Computed values

Task: estimate the a photodiode's simulation (drift-diffusion, with HSE06's gap and AMSET on r2SCAN's bands) result for beta-V2O5 (P21/m).
Answer: photodiode quantum efficiency (QE) at 248 nm 100 %